DFT results

La₄AlSi₃ (#25) by r2SCAN → Si 3p electron count per atom (filled states) 2.9, Si 3p-band center vs. E_F (occupied states) -2.48 eV
Fe₂Co₅AlB₂ (#127) by r2SCAN → B 2p electron count per atom (filled states) 2.7, B 2p-band center vs. E_F (occupied states) -4.91 eV
C₁₃H₁₃N₃O₂ (#4) by r²SCAN+rVV10 → C 2p electron count per atom (filled states) 2.8, band center ε_2p − E_VBM of occupied C states -4.93 eV, H 1s electron count per atom (filled states) 0.7, band center ε_1s − E_VBM of occupied H states -5.77 eV, O 2p electron count per atom (filled states) 4.4, band center ε_2p − E_VBM of occupied O states -3.65 eV
CaBi₂S₂F₄ (#139) by r2SCAN → Bi 6s electron count per atom (filled states) 2.0, band center ε_6s − E_VBM of occupied Bi states -9.36 eV, Bi 6p electron count per atom (filled states) 1.5, band center ε_6p − E_VBM of occupied Bi states -3.66 eV, S 3p electron count per atom (filled states) 4.7, band center ε_3p − E_VBM of occupied S states -1.81 eV
KTl₂F₃ (#71) by r2SCAN → K 3p electron count per atom (filled states) 6.0, band center ε_3p − E_VBM of occupied K states -11.60 eV, Tl 6s electron count per atom (filled states) 1.8, band center ε_6s − E_VBM of occupied Tl states -2.98 eV, Tl 6p electron count per atom (filled states) 0.5, band center ε_6p − E_VBM of occupied Tl states -3.22 eV
KSnF₃ (#2) by r2SCAN → K 3p electron count per atom (filled states) 6.0, band center ε_3p − E_VBM of occupied K states -11.91 eV, Sn 5s electron count per atom (filled states) 1.6, band center ε_5s − E_VBM of occupied Sn states -3.49 eV, Sn 5p electron count per atom (filled states) 1.0, band center ε_5p − E_VBM of occupied Sn states -3.16 eV
EuIr₂B₂ (#70) by r2SCAN → Eu 5d electron count per atom (filled states) 1.6, Eu 5d-band center vs. E_F (occupied states) -4.02 eV, Eu 4f electron count per atom (filled states) 6.8, Eu 4f-band center vs. E_F (occupied states) -0.33 eV, Ir 5d electron count per atom (filled states) 7.8, Ir 5d-band center vs. E_F (occupied states) -3.91 eV
CaScAu₄Ga₂ (#166) by r2SCAN → Sc 3d electron count per atom (filled states) 1.9, Sc 3d-band center vs. E_F (occupied states) -2.96 eV, Au 5d electron count per atom (filled states) 9.6, Au 5d-band center vs. E_F (occupied states) -5.01 eV, Ga 4s electron count per atom (filled states) 1.5, Ga 4s-band center vs. E_F (occupied states) -6.44 eV
MgIn2Ga9 (P4/mmm) by r2SCAN → Ga 4p electron count per atom (filled states) 2.0, Ga 4p-band center vs. E_F (occupied states) -3.83 eV
Mn₂CoGe (#44) by r2SCAN → Ge 4p electron count per atom (filled states) 3.4, Ge 4p-band center vs. E_F (occupied states) -4.51 eV
LaSc2Al3 (P4/mmm) by r2SCAN → La 5d electron count per atom (filled states) 2.4, La 5d-band center vs. E_F (occupied states) -1.93 eV, La 4f electron count per atom (filled states) 0.2, La 4f-band center vs. E_F (occupied states) -1.02 eV, Sc 3d electron count per atom (filled states) 1.9, Sc 3d-band center vs. E_F (occupied states) -1.82 eV
CaMgIn (#194) by r2SCAN → In 5s electron count per atom (filled states) 1.6, In 5s-band center vs. E_F (occupied states) -5.49 eV, In 5p electron count per atom (filled states) 3.6, In 5p-band center vs. E_F (occupied states) -1.57 eV
Cs₂Rb₃CuSb₂ (#166) by r²SCAN+rVV10 → Cs 5p electron count per atom (filled states) 6.0, band center ε_5p − E_VBM of occupied Cs states -9.90 eV, Rb 4p electron count per atom (filled states) 6.0, band center ε_4p − E_VBM of occupied Rb states -12.36 eV, Cu 3d electron count per atom (filled states) 9.8, band center ε_3d − E_VBM of occupied Cu states -1.83 eV
Hf₂TiBi₂ (#36) by r2SCAN → Hf 5d electron count per atom (filled states) 3.2, Hf 5d-band center vs. E_F (occupied states) -2.03 eV, Ti 3d electron count per atom (filled states) 3.0, Ti 3d-band center vs. E_F (occupied states) -1.11 eV, Bi 6s electron count per atom (filled states) 1.6, Bi 6s-band center vs. E_F (occupied states) -11.67 eV
BaCr(AsO4)2 (C2/m) by r²SCAN+U → Ba 5p electron count per atom (filled states) 5.9, band center ε_5p − E_VBM of occupied Ba states -10.31 eV, Cr 3d electron count per atom (filled states) 3.9, band center ε_3d − E_VBM of occupied Cr states -2.99 eV, As 4s electron count per atom (filled states) 0.5, band center ε_4s − E_VBM of occupied As states -8.64 eV
C₂₀H₂₄CdCl₂N₈ (#2) by r²SCAN+rVV10 → H 1s electron count per atom (filled states) 0.6, band center ε_1s − E_VBM of occupied H states -6.72 eV, Cl 3p electron count per atom (filled states) 5.7, band center ε_3p − E_VBM of occupied Cl states -1.93 eV
BaPt₂Zn₄ (#136) by r2SCAN → Ba 5p electron count per atom (filled states) 6.0, Ba 5p-band center vs. E_F (occupied states) -13.39 eV, Pt 5d electron count per atom (filled states) 9.4, Pt 5d-band center vs. E_F (occupied states) -3.20 eV, Zn 3d electron count per atom (filled states) 10, Zn 3d-band center vs. E_F (occupied states) -7.45 eV
BaCu₂Sn (#166) by r2SCAN → Sn 5p electron count per atom (filled states) 3.9, Sn 5p-band center vs. E_F (occupied states) -2.76 eV
Tl₂Pa₃Se₈ (#12) by r²SCAN+rVV10 → Tl 6s electron count per atom (filled states) 1.9, band center ε_6s − E_VBM of occupied Tl states -5.10 eV, Tl 6p electron count per atom (filled states) 0.9, Pa 6d electron count per atom (filled states) 2.6, Pa 5f electron count per atom (filled states) 1.6, band center ε_5f − E_VBM of occupied Pa states -1.94 eV
GaN by r2SCAN → Ga 4s electron count per atom (filled states) 0.7, band center ε_4s − E_VBM of occupied Ga states -7.27 eV, Ga 4p electron count per atom (filled states) 0.9, band center ε_4p − E_VBM of occupied Ga states -3.34 eV, N 2p electron count per atom (filled states) 4.3, band center ε_2p − E_VBM of occupied N states -2.84 eV
Ti3Ni7 (C2/m) by r2SCAN → Ti 3d electron count per atom (filled states) 3.0, Ti 3d-band center vs. E_F (occupied states) -2.86 eV, Ni 3d electron count per atom (filled states) 8.8, Ni 3d-band center vs. E_F (occupied states) -2.52 eV
SbSe₂ (#164) by r²SCAN+rVV10 → Sb 5s electron count per atom (filled states) 1.8, Sb 5s-band center vs. E_F (occupied states) -9.19 eV, Sb 5p electron count per atom (filled states) 2.5, Se 4p electron count per atom (filled states) 4.4, Se 4p-band center vs. E_F (occupied states) -2.77 eV
C₁₂H₂₀CoN₂O₁₂ (#2) by r²SCAN+U+rVV10 → C 2p electron count per atom (filled states) 2.6, band center ε_2p − E_VBM of occupied C states -5.50 eV, O 2p electron count per atom (filled states) 4.9, band center ε_2p − E_VBM of occupied O states -3.92 eV
SrMn₃(BO₃)₄ (#5) by r²SCAN+U → Mn 3d electron count per atom (filled states) 4.8, band center ε_3d − E_VBM of occupied Mn states -4.68 eV, B 2p electron count per atom (filled states) 1.0, band center ε_2p − E_VBM of occupied B states -6.02 eV, O 2p electron count per atom (filled states) 5.0, band center ε_2p − E_VBM of occupied O states -4.46 eV